Simulation summary

C28H22N2O18Sm2 (P-1, triclinic) / r2SCAN+rVV10 / bulk modulus 32 GPa